Formula  Space group  Functional  Result
tetragonal Ni1 Pd1 Sb2 Sr1  No. 129  DFT-r2SCAN  permittivity at 633 nm (ε1) -2.8; permittivity at 633 nm (ε2) 7.3
hexagonal In1 Pd1 U1  No. 189  DFT-r2SCAN  mean Bader charge (U) 1.40 e; mean Bader charge (Pd) -1.27 e; mean Bader charge (In) -0.13 e